- Zr2S (P63/mmc), +0.75% uniaxial strain along [0001]: GGA-PBEsol density of states within about 0.2 eV of the Fermi level 0.458 states/eV per atom, energy relative to the unstrained cell 0.775 meV/atom, uniaxial stress, positive in tension 1.549 GPa
- Sc₂Au₃In₂ (R-3m): r²SCAN+SOC density of states within about 0.2 eV of the Fermi level 0.492 states/eV per atom
- LaPdSn (P-6m2): HSE06 density of states within about 0.2 eV of the Fermi level 0.304 states/eV per atom, mean Fermi velocity 6.587 10⁵ m/s
- RuB₂ (Pmmn): HSE12 density of states within about 0.2 eV of the Fermi level 0.105 states/eV per atom